Computed values

Ir3Cu3S8 (R-3m, no. 166) was studied in DFT (r2SCAN), where its shear modulus equals 39 GPa and its Young's modulus equals 104 GPa. ScRe3N6 (P63/mcm) was studied in DFT (r2SCAN), where its shear modulus equals 141 GPa and its Young's modulus equals 348 GPa. FeAg6Al2 (I4/mmm) was studied in DFT (r2SCAN), where its calculated band gap equals 0.00 eV. In2K6NHS5 (P1, no. 1) (without spin polarization) was studied in r²SCAN+rVV10, where its formation energy equals -1.05 eV/atom.